Calculations on ordered SnAs0.75P0.25 [Pm-3m] with DFT (PBEsol) yield an energy of mixing from SnP and SnAs in the Fm-3m structure of 10.53 meV/atom.
Calculations on ordered SnAs0.25P0.75 [Pm-3m] with DFT (PBEsol) yield an energy of mixing from SnP and SnAs in the Fm-3m structure of 11.35 meV/atom.